First-principles data

## MgHgSe2 (space group Pmn21)
HSE results
calculated minimum vertical gap between the valence and conduction bands: 1.33 eV

## BaPd2SnAs (space group P21/m)
r²SCAN results
volume: 22.6 Å³ per atom

## Mg2ZrIn4 (space group No. 139)
r²SCAN results
intermediate-to-maximum principal plasma frequency ratio: 1
flat-surface absorptance averaged over the solar spectrum: 27 %
T_vis (daylight, 10 nm thick film): 12 %
negative of the ratio of the real to the imaginary part of the permittivity at 633 nm: 0.44
reflectance at 633 nm: 70 %
polarization contrast in reflectance at 633 nm: 5 points

## InTeS (space group P21/c), (011) surface
r2SCAN+rVV10 results
surface formation energy: 0.44 J/m²

## NiAs-type manganese monoantimonide, (21-30) facet
r²SCAN results
surface formation energy: 0.90 J/m²

## γ-copper monobromide
Boltzmann equation in r2SCAN results
average relative linewidth ⟨Γ/ω⟩ at 300 K from the r2SCAN phonon Boltzmann equation: 20.60 %

## Cu2InGaTe4 (space group No. 82)
AMSET without the carriers' screening of phonons (r2SCAN's bands fitted to HSE06's, with spin-orbit coupling) results
hole mobility at 600 K (AMSET): 93 cm²/Vs
maximum p-type power factor at 600 K from AMSET: 27.1 μW/(cm K²)
S (AMSET, p = 10¹⁹ cm⁻³, T = 600 K): 351 μV K⁻¹
peak p-type ZT at 600 K with an assumed lattice thermal conductivity: 0.92
hole mobility μ_h at 600 K along the second-highest-mobility axis (AMSET): 89 cm²/Vs
Fröhlich scattering rate for holes in the pristine material at 600 K: 36.3 per ps

## Lu2MnTiO6 (space group No. 14)
Boltzmann equation in r2SCAN+U results
remark: without scattering by spins
κ_L,max/κ_L,min at 300 K from the r²SCAN+U phonon BTE: 1.20
lowest directional κ_L at 300 K (r2SCAN+U, phonon BTE): 2.07 W/(m·K)
Tr(κ_ph)/3 at 300 K from the phonon Boltzmann equation at the r2SCAN+U level: 2.22 W/(m·K)
κ_l,avg at T = 300 K and grain size d = 50 nm from r²SCAN+U: 1.7 W/(m·K)

## Sc4CoNi2 (space group No. 166)
revTPSS results
mass per unit volume: 4.97 g/cc
total density of states (TDOS) at E_F: 0.50 per eV per atom

## CdBeS2 (space group No. 122)
a fit to the RPA's screening (on r2SCAN's bands) results
inverse screening radius: 1.29 Å⁻¹

## Hf3GeN (space group No. 63)
r²SCAN results
formation energy from the elements: -1.22 eV atom⁻¹

## CuHg2BSe4 (space group No. 82)
HSE results
calculated minimum vertical gap between the valence and conduction bands: 0.72 eV

## Y6WO12 (space group No. 148)
r2SCAN+rVV10 results
magnetization M: 0.00 Bohr magnetons per atom

## CsNb2S4 (space group No. 58)
r2SCAN+rVV10 results
mass per unit volume: 4.31 g/cc
energy above the lowest-energy combination of other phases: 39 meV per atom
crystal binding energy relative to isolated atoms: 5.23 eV atom⁻¹
total density of states (TDOS) at E_F: 0.38 per eV per atom

## Zr4BN (space group No. 74), (101) facet
r²SCAN results
work function: 4.20 eV

## La5AsS4 (space group No. 139)
r²SCAN results
shear modulus of elasticity: 43 GPa
E-modulus: 110 GPa

## KYTe2 (space group No. 166), temperature: 300, mass of: K, mass: 204.4
Boltzmann equation in r2SCAN+rVV10, with K's mass set to 204.4 results
average lattice thermal conductivity at 300 K (BTE, r2SCAN) with the atomic mass of one element changed: 1.98 W/(m·K)
phonon thermal conductivity κ_ph in the highest-κ direction at 300 K, from the Boltzmann equation with r2SCAN and a modified mass for one element: 2.15 W/(m·K)
minimum over directions of the lattice thermal conductivity κ_l at 300 K from r2SCAN Boltzmann transport with mass substitution on one element: 1.64 W/(m·K)
ratio of maximum to minimum directional lattice thermal conductivity at 300 K from the Boltzmann transport equation with r2SCAN and an altered atomic mass for one element: 1.31
κ_lat (avg., isotopically pure, 300 K, r2SCAN-BTE, mass of one element modified): 1.99 W/(m·K)
average phonon linewidth-to-frequency ratio at 300 K from the r2SCAN Boltzmann transport equation with the mass of one element modified: 2.01 %

## Ca2LaTaO6 (space group No. 7)
Boltzmann equation in the hybrid HSE06 results
proportion of lattice thermal conductivity due to interband phonon tunnelling at 300 K (Boltzmann transport, HSE06): 35.00 %
ratio of largest to smallest principal lattice thermal conductivity at 300 K from the phonon Boltzmann equation at the HSE06 level: 1.07
smallest principal value of the lattice thermal conductivity tensor at 300 K (HSE06): 1.57 W/(m·K)
average phonon linewidth-to-frequency ratio at 300 K from the Boltzmann transport equation with HSE06: 4.90 %
HSE06-BTE ⟨κ_l⟩ at 300 K: 1.62 W/(m·K)

## A15 Nb3In, (321) facet
r²SCAN results
surface formation energy: 2.06 J/m²

## LiCuIn2Se4 (space group No. 82)
r2SCAN+rVV10 results
mass per unit volume: 5.13 g/cc
energy above the lowest-energy combination of other phases: 5 meV per atom
crystal binding energy relative to isolated atoms: 3.51 eV atom⁻¹

## Mg2CdZn2Te5 (space group No. 5)
r2SCAN+rVV10 results
mass per unit volume: 4.92 g/cc
energy above the lowest-energy combination of other phases: 12 meV per atom
crystal binding energy relative to isolated atoms: 2.80 eV atom⁻¹

## Na2AgP (space group No. 63)
r²SCAN results
shear modulus of elasticity: 19 GPa
E-modulus: 48 GPa

## half-Heusler FeTiTe
HSE results
calculated minimum vertical gap between the valence and conduction bands: 2.63 eV
calculated E_g^SOC: 2.01 eV

## MnAuSn (space group No. 216)
r²SCAN results
mass per unit volume: 9.62 g/cc
energy above the lowest-energy combination of other phases: -26 meV per atom
crystal binding energy relative to isolated atoms: 3.54 eV atom⁻¹
total density of states (TDOS) at E_F: 0.28 per eV per atom